Simulation summary

Na4Cr5O10 (space group C2/m) | r2SCAN+U | mean atomic volume 11 Å³ per atom
Ir2ZrAl (space group P4/mmm) | DFT-r2SCAN | mean atomic volume 16 Å³ per atom
Sc4Zr8N15 (space group C2/m) | DFT-r2SCAN | mean atomic volume 13 Å³ per atom
Ac4FeAl3O12 (space group Im-3m) | DFT-r2SCAN | mean atomic volume 12 Å³ per atom